Calculated properties

crystal & space group & case & functional & average nearest-neighbor distance [angstrom] & film thickness (nucleus to nucleus) [angstrom] & shortest interatomic distance [angstrom] \\
\hline
FeNiCu & P3m1 & (11-20) surface, 5.0 Å film & PBEsol & 2.385 & 3.605 & 2.366 \\
galena (PbS) & Fm-3m & (110) surface, 18.8 Å film & PBEsol & 2.836 & 16.53 & 2.764 \\
GaAl3 & C2/m & (010) surface, 8.8 Å film & PBE & 2.793 & 7.436 & 2.772 \\
rhombohedral Ni-Pt compound NiPt & R$\bar{3}$m & (10$\bar{1}$0) face, slab thickness = 4.6 Å & LDA & 2.443 & 3.363 & 2.409 \\
Ni2Cu3 & Immm & (001) surface, 19.0 Å film & PBE & 2.474 & 17.56 & 2.448 \\
monoclinic tantalum oxide Ta$_{2}$O$_{5}$ & C2/m & (001) face, slab thickness = 13.8 Å & LDA & 1.894 & 12.44 & 1.845 \\
WMoN2 & P63/mmc & (11-20) surface, 5.6 Å film & LDA & 2.058 & 4.011 & 2.047 \\
orthorhombic cobalt nickel silicide CoNiSi$_{2}$ & Pmm2 & (110) face, slab thickness = 4.3 Å & PBEsol & 2.288 & 2.331 & 2.245 \\
D03 Fe$_{3}$Si & - & (110) face, slab thickness = 9.9 Å & PBE & 2.414 & 7.994 & 2.401 \\
Fe2Ni3 & C2/m & (100) surface, 3.6 Å film & PBEsol & 2.393 & 2.235 & 2.379 \\
half-Heusler ZrPdSn & - & (110) face, slab thickness = 11.2 Å & PBEsol & 2.678 & 9.232 & 2.624 \\
Mg2Ti3O8 & C2/m & (100) surface, 9.7 Å film & PBE & 1.889 & 7.668 & 1.824 \\
Ge2SbAuTe5 & P3m1 & (11-20) surface, 4.2 Å film & PBEsol & 2.690 & 2.333 & 2.649 \\
monoclinic palladium nickel silicide PdNiSi$_{2}$ & P2$_{1}$/m & (010) face, slab thickness = 5.1 Å & PBE & 2.293 & 3.359 & 2.231 \\
orthorhombic Ta-Nb-W-Mo compound TaNbW$_{2}$Mo$_{2}$ & Amm2 & (010) face, slab thickness = 6.8 Å & PBEsol & 2.707 & 4.645 & 2.672 \\
RbMo3Te3 & No. 176 & (0001) facet, 9.1 Å film & PBEsol & 2.793 & 7.068 & 2.419 \\